First-principles data

* TiPt5Zn2 (space group No. 123), spin-orbit: if heavy: Eliashberg theory (on r2SCAN's linear response, with PBEsol's spin-orbit correction) r2SCAN-based isotropic Migdal–Eliashberg critical temperature corrected for spin-orbit interaction where applicable 0.0 K, anisotropic Eliashberg T_c (r2SCAN, with any spin-orbit correction) 0.0 K, r2SCAN electron-phonon coupling constant λ including any spin-orbit correction 0.24, ω_log (r2SCAN, with any SOC correction) 10.4 meV, r2SCAN electronic specific heat coefficient γ, including any spin-orbit correction 5.14 mJ/(mol K²), λ⟨ω²⟩ 42 meV²
* LiNb2Pd (space group No. 129), spin-orbit: if heavy: isotropic Eliashberg theory in r2SCAN r2SCAN-based isotropic Migdal–Eliashberg critical temperature corrected for spin-orbit interaction where applicable 4.2 K